Simulation summary

When SnPbSeS [I-4m2] is calculated with GGA-PBEsol (remark: doubtful: the cell and its end members may not have kept one structure), the excess enthalpy over a mechanical mixture of P4/mmm SnPbSe2 and P4/mmm SnPbS2 is 8.433 meV/atom.